Computed values

1. Ca₃MoO₆ (No. 148): HSE06 hybrid DFT static εr 16.8